formula	system	functional	remark	Ge 3d5/2 core ionization energy (relative to the vacuum level of the surface with no adsorbate, calibrated using one experimental peak) [eV]	germanium 3d5/2 core-electron binding energy shift (ΔCEBE) from the same level in the substrate [eV]
clean Ge(100)-p(2×2) surface with asymmetric dimers	surface Ge atom (bonded to 3 Ge, and to Zr of the adsorbate; 0.3 Å below the adsorbate-free surface's top heavy atom) beside the adsorbed product of the step Zr(NMe2)4 → Zr(NMe2)3* + NMe2*, adsorbed at an areal density of 0.78/nm²	HSE06 ΔSCF on r²SCAN+rVV10 geometries	its lab check passed, but had no case like this; a 3p hole stands in for the 3d one; the product may have lower forms	33.56	-0.26
bare Si0.5Ge0.5(100), with buckled dimers (p(2×2))	surface Ge atom (bonded to 3 Si, and to Ga of the adsorbate; 0.3 Å below the adsorbate-free surface's top heavy atom) beside reacted GaEt3 (split into C4H10Ga (on Ge) and C2H5 (on Si)), coverage 0.82 per nm²	HSE06 ΔSCF on r²SCAN+rVV10 geometries	its lab check passed, but had no case like this; one random arrangement of the alloy; a 3p hole stands in for the 3d one; other products may be lower	33.85	-0.09